Computed values

When Zn2Sn2AsSb3 (C2) is calculated with r2SCAN meta-GGA, the a is 13.88 Å, the b lattice parameter is 6.209 Å, the cell parameter along the c axis is 6.202 Å, the crystallographic density Dx is 5.607 g/cm^3, the average nearest-neighbor distance ⟨dNN⟩ is 2.585 Å and the angle β between the conventional lattice vectors a and c is 116.4 degrees.

We ran r2SCAN meta-GGA on Zr7C2N5 (P-1) and found that its a is 3.267 Å, its b lattice parameter is 5.665 Å and its cell parameter along the c axis is 9.809 Å.

We ran r2SCAN meta-GGA on Ta substituting for Zr in ZrAgZnSn (Pmmm) (1 in 8) and found that its a is 4.095 Å, its b lattice parameter is 4.220 Å, its cell parameter along the c axis is 4.368 Å, its mean distance between the dopant and its 12 nearest neighbours is 2.948 Å and its lattice volume change on a per-atom basis is -1.090 %.

We ran r²SCAN+D3(BJ) on Sb2AsSe2 (C2/m) and found that its a is 11.13 Å, its b lattice parameter is 4.030 Å and its cell parameter along the c axis is 12.96 Å.

We ran DFT (PBEsol) on In substituting for Pb in LiGaPb2O6 (P-31m) (1 in 6) and found that its a is 5.387 Å, its cell parameter along the c axis is 4.682 Å, its mean distance between the dopant and its 6 nearest neighbours is 2.187 Å and its lattice volume change on a per-atom basis is -0.711 %.

When a vanadium-for-molybdenum substitution in 2H-MoTe₂ (substituted fraction x = 1/8) is calculated with r²SCAN+rVV10, the a is 3.552 Å, the cell parameter along the c axis is 14.08 Å, the mean distance between the dopant and its 6 nearest neighbours is 2.682 Å and the lattice volume change on a per-atom basis is -0.148 %.

We ran r2SCAN meta-GGA on Al₄CuPt (C2/m) and found that its a is 13.66 Å, its b lattice parameter is 4.102 Å, its cell parameter along the c axis is 7.171 Å, its crystallographic density Dx is 6.151 g/cm^3, its average nearest-neighbor distance ⟨dNN⟩ is 2.509 Å and its angle β between the conventional lattice vectors a and c is 99.86 degrees.

We ran r2SCAN meta-GGA on Cu substituting for Pt (site 2 of 3) in Ca2MgPt4Ge3 (C222) (1 in 12) and found that its a is 5.942 Å, its b lattice parameter is 5.924 Å, its cell parameter along the c axis is 10.68 Å, its mean distance between the dopant and its 4 nearest neighbours is 2.446 Å and its lattice volume change on a per-atom basis is -0.470 %.

When Cu₅PdY₆ (Cmmm) is calculated with r2SCAN meta-GGA, the a is 4.905 Å, the b lattice parameter is 14.74 Å and the cell parameter along the c axis is 6.938 Å.

When Cl substituting for S (site 2 of 3) in Si2S3Se (Cm) (1 in 24) is calculated with HSE06+D3, the a is 11.67 Å, the b lattice parameter is 5.627 Å, the cell parameter along the c axis is 5.641 Å, the mean distance between the dopant and its 2 nearest neighbours is 2.353 Å and the lattice volume change on a per-atom basis is 0.418 %.

When a hafnium-for-zinc substitution in wurtzite SZn (P6₃mc) (substituted fraction x = 1/18) is calculated with r2SCAN meta-GGA, the a is 3.836 Å, the cell parameter along the c axis is 6.275 Å, the mean distance between the dopant and its 4 nearest neighbours is 2.479 Å and the lattice volume change on a per-atom basis is 2.061 %.

We ran DFT (PBEsol) on Cu substituting for Ni (site 6 of 6) in Co5Pt3Ni6 (P3m1) (5.56% Cu) and found that its a is 2.581 Å, its cell parameter along the c axis is 28.49 Å, its mean distance between the dopant and its 12 nearest neighbours is 2.616 Å and its lattice volume change on a per-atom basis is 0.217 %.